Simulation summary

Task: estimate the r2SCAN meta-GGA result for La3CuAl3Ge2 (P-62m).
Answer: DOS near EF (about ±0.2 eV) 0.501 states/eV per atom

Task: estimate the HSE06 hybrid DFT result for Ru4NbWTi2 (P4/mmm, No. 123).
Answer: DOS near EF (about ±0.2 eV) 0.869 states/eV per atom

Q: What does HSE06 hybrid DFT give for Ga2ZnY (P4/mmm, No. 123)?
A: The DOS near EF (about ±0.2 eV) is 0.228 states/eV per atom, the ⟨vF⟩ is 10.36 10⁵ m/s, the Voigt–Reuss–Hill shear modulus is 56.77 GPa, the modulus of elasticity (Hill average) is 135.2 GPa, the C11 is 136.9 GPa and the C12 is 38.46 GPa.

Task: estimate the optB88-vdW result for MoNb2 (I4/mmm, No. 139).
Answer: DOS near EF (about ±0.2 eV) 0.881 states/eV per atom and ⟨vF⟩ 5.432 10⁵ m/s

Q: What does HISS give for Nb3Ru4Ag (I4/mmm)?
A: The DOS near EF (about ±0.2 eV) is 0.122 states/eV per atom.

Task: estimate the HSE06 hybrid DFT result for LaFeIrSi2 (I-4m2).
Answer: DOS near EF (about ±0.2 eV) 0.360 states/eV per atom, Voigt–Reuss–Hill shear modulus 101.1 GPa, modulus of elasticity (Hill average) 243.8 GPa, C11 307.7 GPa, C12 86.24 GPa and C13 78.31 GPa

Q: What does optB86b-vdW give for IrMo (Cmmm, No. 65)?
A: The DOS near EF (about ±0.2 eV) is 0.831 states/eV per atom and the ⟨vF⟩ is 4.014 10⁵ m/s.

Q: What does AM05 give for CdAu3Y4 (P4/mmm, No. 123) (in the Y4Au3Zn lattice)?
A: The DOS near EF (about ±0.2 eV) is 0.705 states/eV per atom.

Task: estimate the OFR2 result for CaScS2 (R-3m).
Answer: DOS near EF (about ±0.2 eV) 0.417 states/eV per atom and ⟨vF⟩ 5.148 10⁵ m/s

Q: What does vdW-DF-cx give for Hf5Co3 (P4/mmm)?
A: The DOS near EF (about ±0.2 eV) is 0.815 states/eV per atom, the electron spin polarization in an energy window around EF is -11.34 % and the maximum local spin moment is 0.592 μB.

Q: What does r2SCAN meta-GGA give for Ni2SrAs2 (I4/mmm, No. 139)?
A: The DOS near EF (about ±0.2 eV) is 0.618 states/eV per atom.

Q: What does BEEF-vdW give for Sn3Si2C3 (Fmm2, No. 42) (in the Ge3Si2C3 lattice)?
A: The DOS near EF (about ±0.2 eV) is 0.108 states/eV per atom.